Calculated properties

Compound & System & Method & Remark & O 1s core ionization energy (relative to the vacuum level of the surface with no adsorbate, calibrated using one experimental peak) [eV] & ΔBE(O 1s) vs. the substrate peak [eV] \\
\hline
HfO₂(001) (monoclinic, fluorinated, bridging F: 7.6 nm⁻²) & O atom (bonded to H and C; donating an H bond to O) of intact adsorbed acetic acid, surface coverage 0.95 nm⁻² & HSE06 ΔSCF on r2SCAN+rVV10 geometries & its lab check passed, but had no case like this; one of several forms of this termination; the surface is metastable, as it has a lower form & 539.31 & 2.83 \\